Calculated properties

According to r2SCAN+U+rVV10, MnMo₂O₈ in P-1 (at T = 600 K) has an a-axis lattice thermal conductivity of a single 100 nm grain of 3.4 W m-1 K-1, a phonon thermal conductivity in the b direction inside one 100 nm grain of 5.4 W m-1 K-1 and a lattice thermal conductivity κ_L of an individual 100 nm crystallite along the c axis of 1.8 W m-1 K-1.
At the DFT (r2SCAN) level, Tb₄FeGa₆Ge₆ in Im-3m shows a pressure derivative of the highest mode frequency of 4.5 cm-1/GPa, a Grueneisen coefficient of the highest-lying vibrational mode of 1.85, a lowest mode Grüneisen constant from 50 cm-1 upwards of 1.5 and a bulk modulus of elasticity of 83 GPa.
At the DFT (r2SCAN) level, Sc₁₀Ge₃Si₃ in P-62m shows an intraband plasma frequency Ω_p of 1.7 eV, an rms Fermi velocity of 0.20 ×10⁶ m/s, a D(E_F) including both spins of 0.57 per eV per atom, a λ_ep of 0.24, a transport EPC parameter of 0.27 and an energy below which phonons contribute 50% of the transport coupling constant λ_tr of 22 meV.
According to r2SCAN+rVV10, HgCdSe₂ in P3m1 (at T = 300 K) has a wavenumber below which vibrational modes carry 50% of the heat current of 36 cm⁻¹ and a wavenumber below which vibrational modes carry 90% of the heat current of 95 cm⁻¹.
According to DFT (r2SCAN), tetragonal Ta₅Si₃ has a temperature coefficient of resistance (TCR) at 300 K of 0.37 % per K, a 77 K resistivity of 12 μΩ·cm, a resistivity of a 8 nm nanowire along the most favorable of the three axes at 300 K of 79 μΩ·cm, a current-weighted MFP at 300 K of 4.5 nm, a Drude momentum relaxation time at 300 K of 11 fs and a Wiedemann–Franz electronic thermal conductivity at 300 K of 9.9 W m-1 K-1.
At the HSE06 with spin–orbit coupling level, Y₂CH₂ in P-3m1 shows an intrinsic S at 300 K of -32 μV/K, an intrinsic S at 600 K of -37 μV/K and an intrinsic S at 900 K of -37 μV/K.
At the r2SCAN+U level, CrVO3 in R3c shows a first moment of the normalized chromium partial phonon density of states of 309 cm⁻¹, a first moment of the normalized vanadium partial phonon density of states of 291 cm⁻¹ and a first moment of the normalized oxygen partial phonon density of states of 470 cm⁻¹.
According to r2SCAN+U, BaTb₂NiO₅ in Immm has a one-dimensional r.m.s. amplitude of vibration of barium atoms at 298 K of 0.094 Å, a one-dimensional r.m.s. amplitude of vibration of terbium atoms at 298 K of 0.061 Å, a one-dimensional r.m.s. amplitude of vibration of nickel atoms at 298 K of 0.074 Å and a one-dimensional r.m.s. amplitude of vibration of oxygen atoms at 298 K of 0.087 Å.
According to DFT (r2SCAN), VSe in P63/mmc has a one-dimensional r.m.s. amplitude of vibration of vanadium atoms at 298 K of 0.082 Å and a one-dimensional r.m.s. amplitude of vibration of selenium atoms at 298 K of 0.076 Å.
At the r2SCAN+U and HSE06 level, 8H-BaMnO3 in P63/mmc shows an ε_∞ of 5.04, an ionic dielectric constant of 18.0, a real part of the refractive index of 2.25, a birefringence δ of 0.377, a below-gap reflectance of 0.147 and an electronic polarisability of 9.01 Å³ per formula unit.
According to DFT (r2SCAN), NaPO₃NH₃ in P6₃ (at T = 300 K) has a wavenumber below which vibrational modes carry 50% of the heat current of 85 cm⁻¹ and a wavenumber below which vibrational modes carry 90% of the heat current of 160 cm⁻¹.
At the DFT (r2SCAN) level, the Fe 2p core level of FePd₂Se₂ in Ibam (reference: LaFePO, in space group 129) shows a XPS binding energy referenced to E_F of 707.31 eV, a chemical shift of the core level of 0.51 eV, an initial-state core-level shift of 0.63 eV and a final-state contribution to the core-level shift of -0.12 eV.